Computed values

Pb3HfZr2O9 (P3m1, no. 156) was studied in HSE06@PBE, where its calculated electronic band gap equals 4.10 eV.
Within revPBE, RuIr2TaO8 (Cmm2, no. 35) is found to have a calculated electronic band gap of 0.00 eV.
CdZnSn4O10 (Amm2) was studied in HSE06@PBE, where its calculated electronic band gap equals 2.35 eV.
Sn2S3Se (Pmc21, no. 26) was studied in DFT-LDA, where its calculated electronic band gap equals 0.51 eV.